1. L13 Pt3Cu: r²SCAN reflectance at 450 nm 68 %, reflectance at 550 nm 72 %, reflectance at 633 nm 75 %, reflectance at 650 nm 75 %
2. CsRb2PuCl5 [Immm]: r2SCAN+rVV10 μ_Pu 5.28 μ_B